DFT results

Task: estimate the rev-vdW-DF2 result for the reaction MoO(C6H6)* → Mo(C6H6)* + O* on Mo(110) precovered with 10.7 O per nm² (1.12 nm² cell) (remark: the layer has a lower arrangement that the search missed; the barrier may be far too high, as the path may not begin at the reactant's lowest pose; the layer rearranges into a higher form than its reference, and a lower one may exist).
Answer: Mo-O bond length in the transition state (breaking bond) 2.88 angstrom, magnitude of the imaginary vibrational wavenumber at the saddle point, slab kept rigid 62 cm^-1, net QTAIM charge on the adsorbate in the transition state -0.53 e and ZPE(TS) − ZPE(reactant state) -0.04 eV